Computed values

1. intermetallic CaMgAl (Imma): DFT-HSE06 average DOS within approximately ±0.2 eV of the Fermi level 0.474 states/eV per atom
2. Al2Ga4Sb3P3 (P3m1): DFT-PBEsol bulk modulus B 63 GPa